Compound, Space group, Case, Theory, Remark, Energy of substitution [eV]
NiAs-type SnPt, P6_3/mmc, "silicon-for-tin substitution, 1-in-24 replacement", r2SCAN, -, 0.3
NiAs-type MgTe, -, "yttrium-for-magnesium substitution, 1-in-18 replacement", HSE06, doubtful: it includes the strain energy of another functional's geometry, -0.7
Al4Ba2Si3Ge, C222, "arsenic-for-silicon substitution (5-fold site), 1-in-9 replacement", SevenNet-0 (machine-learned potential), doubtful: it relaxed to a cell whose proportions differ from the given one's by over 8%, -0.5
La5Ru3Ga2, I213, "Sn substituting for Ga, 1 in 8", r2SCAN, -, -0.2
WIrO6, Fm-3m, "Mo substituting for W, 1 in 4", LDA, doubtful: it includes the strain energy of another functional's geometry, 1.0
γ-MoC, P-6m2, "Ni substituting for Mo, 1 in 18", LDA, doubtful: it includes the strain energy of another functional's geometry, 3.2
VY2PO8, I-4m2, "fluorine-for-oxygen substitution (next to 1 P), 1-in-24 replacement", PBEsol, -, 1.3
CuBa2O4, I4/mmm, "gold-for-copper substitution, 1-in-5 replacement", PBEsol, -, 0.4
C15 Al2Yb, -, "cadmium-for-aluminum substitution, 1-in-16 replacement", r2SCAN+rVV10, -, 0.5
ZnHgMg2Te4, P-4m2, "gallium-for-zinc substitution, 1-in-4 replacement", r2SCAN+D3(BJ)-ATM, doubtful, 0.9
La2ScRh4P3, P-4m2, "As substituting for P (8-fold site), 1 in 12", r2SCAN+SOC, -, 0.1
NiBa2P, R3m, "lanthanum-for-barium substitution (site 2 of 2), 1-in-14 replacement", r2SCAN, -, -0.4
chalcopyrite CdGeP2, I-42d, "sodium-for-cadmium substitution, 1-in-10 replacement", PBEsol, -, 1.0
Al7Co, P2/m, "gallium-for-aluminum substitution (site 2 of 5), 1-in-28 replacement", revTPSS, doubtful: it includes the strain energy of another functional's geometry, -0.1
NbIr3, Pm-3m, "Ti substituting for Ir, 1 in 24", MACE-MPA-0 (machine-learned potential), -, 0.4
BiCa4Te2Br, I4/mmm, "phosphorus-for-bismuth substitution, 1-in-5 replacement", PBEsol, -, -0.8